{"compound": "Ta6Re4Au", "space_group": "I4/mmm", "method": "r2SCAN meta-GGA", "mean atomic volume [Å3/atom]": 16.7}